{"formula": "titanium palladium germanide TiPdGe", "sg": "P-6m2", "xc": "PBEsol", "remark": "without LO-TO splitting", "highest phonon wavenumber at q = 0 (without LO–TO splitting) [1/cm]": 256}
{"formula": "Ni-Pt-Al compound NiPtAl2", "sg": "P4/mmm", "xc": "rVV10", "remark": "without LO-TO splitting", "highest phonon wavenumber at q = 0 (without LO–TO splitting) [1/cm]": 323}
{"formula": "K2NiF4-type Sr2CrO4", "xc": "r2SCAN", "remark": "without LO-TO splitting", "highest phonon wavenumber at q = 0 (without LO–TO splitting) [1/cm]": 556}
{"formula": "ordered TaVW0.5Mo0.5", "sg": "P4mm", "case": "keeping the Ta2V2WCr lattice", "xc": "PET-OMat-S (machine-learned potential)", "remark": "without LO-TO splitting", "highest phonon wavenumber at q = 0 (without LO–TO splitting) [1/cm]": 299}